Calculated properties

Q: What does ωB97M-V//ωB97X-D3(BJ) give for the gas-phase ion-pair formation e⁻ + Mg(OH)(Me-amd) → Mg(OH)⁺ + Me-amd⁻ + e⁻ (Me-amd: N,N'-dimethylacetamidinato) (remark: not checked against measurements)?
A: The 0 K thermochemical limit for the reaction is 10.01 eV.